{"formula": "PbSnTe2 (lead tin telluride)", "sg": "R-3m", "xc": "the study of doping limits (r2SCAN+rVV10, against HSE06's band edges)", "E_CBM − E_pin for n-type doping [eV]": 0.268, "E_F − E_V at the p-type doping limit [eV]": -0.56}
{"formula": "AgIn5S8", "sg": "F-43m", "xc": "the study of doping limits (r2SCAN+rVV10, against HSE06's band edges)", "E_CBM − E_pin for n-type doping [eV]": -0.713, "E_F − E_V at the p-type doping limit [eV]": 0.70}
{"formula": "lithium beryllium silicate", "sg": "Pc", "xc": "the study of doping limits (r2SCAN, against HSE06's band edges)", "E_CBM − E_pin for n-type doping [eV]": 2.08, "E_F − E_V at the p-type doping limit [eV]": 1.33}
{"formula": "YScV2O8 (yttrium scandium vanadium oxide)", "sg": "I-4m2", "xc": "the study of doping limits (r2SCAN, against HSE06's band edges)", "E_CBM − E_pin for n-type doping [eV]": -0.16}